DFT results

According to HSE06 on r2SCAN geometries, the recoil ejection of HfCl from the surface of rearranged form of bare monoclinic HfO2(001), then modified (added HCl: 5.7 per nm²) (outward normal recoil direction for the entire HfCl unit, held by 5 Hf-O and 1 Hf-Cl bonds to the surface, Hf 2.21 Å below the uppermost atom, 1.06 nm² slab at 0 K) (remark: not checked against measurements) has a frozen-atom removal energy (to take neutral HfCl far away with every atom frozen) of 20.51 eV.